HSE06 predicts that a (010) film of Ta3Al (about 10 Å thick (on the ordered crystal's own axes), with Si for the outermost Al) has a theoretical band gap of 0.00 eV. HSE06 predicts that neutral antisite sulfur on the tellurium sublattice (STe) (site 1 of 2) in Zn4SSeTe2 (space group R3m) (cell size N_atoms = 32) has a mean outward relaxation of the nearest neighbours around the defect of -0.203 angstrom and a maximum atomic displacement in the host lattice of 0.268 angstrom.